Computed values

amorphous HfO2 with 6.7 OH per nm², reaction C7H8N* + H* → toluidine at a full inhibitor layer of p-toluidine (bound by toluidine + OH* → C7H8N* + H2O; 4.2 per nm²), 1.19 nm² cell
functional: ωB97M-V//r2SCAN+rVV10
remark: r2SCAN+rVV10 missed its lab check on layers' densities and losses; one patch of a glass that a learned potential made
energy barrier to reaction: 0.76 eV
energy of reaction to the adsorbed products: 0.31 eV
reaction energy to the separated products: 1.72 eV
energy of desorption of the volatile product: 1.41 eV